Simulation summary

[GGA-PBEsol] Al3P2As (Pmm2), +1.2% shear strain between [001] and [100]: conduction-band effective mass = 0.30 m0
[SevenNet-0 (machine-learned potential)] Ga2Al3P3As2 (Cm), -4.5% biaxial strain in the (100) plane: cell volume per atom = 20.7 Å^3/atom
[r²SCAN] BaHgGeSe4 (Ama2): longest Se bond length in the first coordination shell = 2.568 Å
[GGA-PBEsol] CoNiSb6 (C2/m), +2% biaxial strain in the (001) plane, other dimensions held: DOS within ~0.4 eV of E_F = 0.417 states/eV per atom, strain energy per atom = 11.72 meV/atom, ⟨σ_∥⟩ (tension positive) = 3.641 GPa